First-principles data

ordered Ga$_{0.5}$Al$_{0.5}$P$_{0.5}$As$_{0.5}$ (P3m1), (0001) in-plane biaxial strain of +0.5% by LDA -> cell volume per atom 21.3 Å³/atom
ordered Hg$_{0.5}$Zn$_{0.5}$S (P3m1), pressure: 4 GPa by SevenNet-l3i5+D3(BJ) (machine-learned potential) -> cell volume per atom 21.4 Å³/atom